DFT results

| compound | space group | theory | result |
|---|---|---|---|
| Ca2SnO2S2 | C2/m | r²SCAN | electron density of states mass 3.1 m_e; effective density of conduction states at 300 K 1.4e+20 per cm³; distance to the next conduction band 2.26 eV; hole mass 1.6 m_e; hole density of states mass 4.2 m_e; effective density of valence states at 300 K 2.1e+20 per cm³ |
| C18H16Cl2N2O2 | P-1 | r2SCAN+rVV10 | electron density of states mass 5.6 m_e; effective density of conduction states at 300 K 3.3e+20 per cm³; distance to the next conduction band 0.00 eV; hole mass 8.2 m_e; hole density of states mass 6.9 m_e; effective density of valence states at 300 K 4.5e+20 per cm³ |
| Bi2MgTiO6 | R3 | r²SCAN | electron density of states mass 1.3 m_e; effective density of conduction states at 300 K 3.6e+19 per cm³; distance to the next conduction band 0.38 eV; hole mass 3.0 m_e; hole density of states mass 13 m_e; effective density of valence states at 300 K 1.2e+21 per cm³ |
| CeInTe2 | R-3m | r2SCAN+rVV10 | electron density of states mass 22 m_e; effective density of conduction states at 300 K 2.7e+21 per cm³; distance to the next conduction band of its spin 0.00 eV; hole mass 0.34 m_e; hole density of states mass 0.34 m_e; effective density of valence states at 300 K 5e+18 per cm³ |
| TlTiVCl6 | C2/c | r2SCAN+U+rVV10 | electron density of states mass 11 m_e; effective density of conduction states at 300 K 8.6e+20 per cm³; distance to the next conduction band of its spin 0.00 eV; hole mass 25 m_e; hole density of states mass 12 m_e; effective density of valence states at 300 K 9.9e+20 per cm³ |
| Ca3UN4 | P2/c | r²SCAN | electron density of states mass 3.7 m_e; effective density of conduction states at 300 K 1.8e+20 per cm³; distance to the next conduction band 0.29 eV; hole mass 8.1 m_e; hole density of states mass 11 m_e; effective density of valence states at 300 K 9.6e+20 per cm³ |
| Na2LiMnF6 | P21/c | r2SCAN+U | electron density of states mass 15 m_e; effective density of conduction states at 300 K 1.5e+21 per cm³; distance to the next conduction band of its spin 0.00 eV; distance to the conduction bottom of the other spin 2.05 eV; hole mass 7.8 m_e; hole density of states mass 4.7 m_e |
| Ag2SiSe3 | P21/c | r²SCAN | electron density of states mass 0.18 m_e; effective density of conduction states at 300 K 1.9e+18 per cm³; distance to the next conduction band 1.25 eV; hole mass 1.3 m_e; hole density of states mass 2.3 m_e; effective density of valence states at 300 K 8.7e+19 per cm³ |
| K7BaY2B15O30 | R32 | r²SCAN | electron density of states mass 0.64 m_e; effective density of conduction states at 300 K 1.3e+19 per cm³; distance to the next conduction band 0.91 eV; hole mass 5.9 m_e; hole density of states mass 13 m_e; effective density of valence states at 300 K 1.1e+21 per cm³ |
| Ac(OH)2I | P21/m | r2SCAN+rVV10 | electron density of states mass 0.62 m_e; effective density of conduction states at 300 K 1.2e+19 per cm³; distance to the next conduction band 0.17 eV; hole mass 1.4 m_e; hole density of states mass 2.4 m_e; effective density of valence states at 300 K 9.2e+19 per cm³ |
| NaZnPuO5 | C2/c | r²SCAN | electron density of states mass 3.3 m_e; effective density of conduction states at 300 K 1.5e+20 per cm³; distance to the next conduction band of its spin 0.01 eV; hole mass 3.2 m_e; hole density of states mass 3.6 m_e; effective density of valence states at 300 K 1.7e+20 per cm³ |
| LiMn(SO4)F | P-1 | r2SCAN+U | electron density of states mass 0.59 m_e; effective density of conduction states at 300 K 1.1e+19 per cm³; distance to the next conduction band of its spin 0.46 eV; hole mass 26 m_e; hole density of states mass 13 m_e; effective density of valence states at 300 K 1.1e+21 per cm³ |